Calculated properties

cubic Ca2O7Ta2 (Fd-3m, cubic) by HSE06 -> high-frequency relative permittivity 4.13, n 2.03, birefringence 0.000, below-bandgap Fresnel reflectance 0.116, clamped-ion polarisability 17.3 Å³ per formula unit
Cr2VS4 (C2/m), at 300 K by r²SCAN -> 3rd-order/2nd-order force ratio in percent for thermal displacements with classical statistics 16, percentage share of four-phonon interactions in the scattering of heat-conducting phonons 4, 100 × κC/(κP + κC) 1
Cs2NiF6 (Fm-3m) by r2SCAN+U -> rms vibrational amplitude of cesium along a single axis at T = 298 K 0.151 Å, rms vibrational amplitude of nickel along a single axis at T = 298 K 0.131 Å, rms vibrational amplitude of fluorine along a single axis at T = 298 K 0.161 Å
triclinic As2PtSi3 (P1, triclinic) by r²SCAN -> calculated smallest direct gap 0.97 eV, calculated energy gap including spin-orbit interaction 0.51 eV
monoclinic O7PbTi3 (P2_1/m, monoclinic) by r²SCAN -> linear thermal expansion coefficient αa at 300 K 6.7 ×10⁻⁶ K⁻¹, b-axis CTE at 300 K 9.5 ×10⁻⁶ K⁻¹, αc(300 K) 11.9 ×10⁻⁶ K⁻¹
tetragonal Cl2Mn3O8Sr4 (I4/mmm, tetragonal) by r2SCAN+U+rVV10 -> rms thermal displacement of Sr atoms parallel to c at 298 K 0.084 Å, rms displacement of Sr perpendicular to c at 298 K 0.073 Å, rms thermal displacement of Mn atoms parallel to c at 298 K 0.060 Å, rms displacement of Mn perpendicular to c at 298 K 0.054 Å, rms thermal displacement of O atoms parallel to c at 298 K 0.095 Å, rms displacement of O perpendicular to c at 298 K 0.081 Å
mawsonite (Cu6Fe2S8Sn) by r²SCAN -> pressure derivative of the highest mode frequency 6.3 cm-1/GPa, mode gamma of the highest-energy phonon 1.30, smallest Gruneisen parameter of phonon modes at 50 cm-1 and above -1.5, K0 77 GPa
tetragonal FMg2N (I4_1/amd, tetragonal) by r²SCAN -> frequency of the highest polar LO mode 699 cm-1